Simulation summary

crystal, system, theory, remark, result
decomposition of chemisorbed or physisorbed CNH to surface-bound CN and H on N/Ti-terminated TiN(100), -, RPBE//rev-vdW-DF2, not checked against measurements, "energy change of the surface reaction, each species adsorbed on its own -0.42 eV"
electron-induced loss of a singly charged hydrogen cation from gas-phase BH2(PH3) leaving neutral BH(PH3) and 2 free electrons, -, r²SCAN-D4//ωB97X-D3(BJ), not checked against measurements, thermochemical threshold E_th(0 K) 17.63 eV
gaseous YCl, name: yttrium monochloride, ωB97X-D3(BJ), -, distance between Y and Cl 2.383 Å
gas-phase DEA channel GaCl3(OH2) + e⁻ → GaCl2(OH2)⁻ (as loosely bound fragments) + Cl, -, CCSD(T)//ωB97X-D3(BJ), not checked against measurements, thermochemical threshold E_th(0 K) 1.38 eV